First-principles data

formula & case & method & remark & result \\
\hline
glassy InGaZnO4 & Ga atom (bonded to 5 O; 3.91 Å from the defect) at an O vacancy holding one H (charge +1; as H on metal; the missing O was bonded to 3 In and 1 Zn; nearest metals Zn at 1.8 Å, In at 2.2 Å, In at 2.3 Å, In at 2.5 Å and Zn at 3.0 Å) & HSE06 on r2SCAN geometries & such values missed their lab check; a learned potential made the glass & ⁷¹Ga quadrupolar coupling constant C_Q 11.2 MHz \\
layered hexagonal (held flat) Al0.67Sc0.33N with Gd on 2.08% of the cation sites & stress-free, one quasi-random Al31Sc16GdN48 cell & r2SCAN+rVV10 & - & average Bader charge of Al 2.51 e; average Bader charge of Sc 1.88 e; average Bader charge of Gd 1.82 e; average Bader charge of N -2.28 e \\